Calculated properties

At the DFT-PBEsol level, a Va_{Sb}× center (next to 4 Ga) in tetragonal GaAlSb2 (P-4m2) (48-atom cell) shows a calculated E_LUMO − E_HOMO of 0.000 eV.

At the DFT-r2SCAN level, tetragonal ScTiPd2(110) surface (P4/mmm) (6.7 Å film) shows a mean nearest-neighbour (NN) spacing of 2.657 Å, a slab thickness between the outermost nuclei of 4.670 Å and a smallest interatomic separation of 2.537 Å.

At the DFT-PBEsol level, Sb substituting for Ge (site 3 of 3) in Si6Ge5Sn (P-4m2) (1 in 20) shows an energy of substitution of 0.80 eV.

At the HISS level, substitutional vanadium on the Zr site in a sheet of ZrS2 (6.25% V) (remark: doubtful) shows a VBM depth below vacuum of 7.46 eV.

At the PET-OMAD-S (machine-learned potential) level, a Va_{B}× center (site 2 of 2) in orthorhombic VCrB2 (Amm2) (28-atom cell, from the pure elements) shows a ΔEf of 2.35 eV.

According to DFT-r2SCAN, tetragonal TiTa2(110) surface (I4/mmm) (13.9 Å film) has a surface formation energy of 2.29 J/m².

At the DFT-PBEsol level, a Cr_{Co} center in L12 TaCo3 (Pm-3m) (1 in 24) shows an energy of substitution of 1.00 eV.

According to HSE06+D3, monoclinic ZrTiS4 (P2/m) has a calculated VBM–CBM gap of 1.08 eV.